r²SCAN+rVV10 predicts that 3-hexyne adsorbed on bare W(110) (adsorbed as the whole molecule, 0.88 per square nanometre) has a shortest bond from adsorbate C to surface W of 2.14 Å, a largest C-C bond length change upon adsorption of 0.214 Å and a largest change in carbon-hydrogen bond length on adsorption of 0.024 Å. r²SCAN+rVV10 predicts that HfCp2Me2 adsorbed on bare monoclinic WO3(001) (adsorbed as the whole molecule, 0.92 per square nanometre) (remark: at best metastable, as a reacted form is lower in r2SCAN+rVV10) has a shortest bond from adsorbate C to surface W of 2.74 Å, a largest change in hafnium-carbon bond length on adsorption of 0.052 Å and a largest change in carbon-hydrogen bond length on adsorption of -0.011 Å.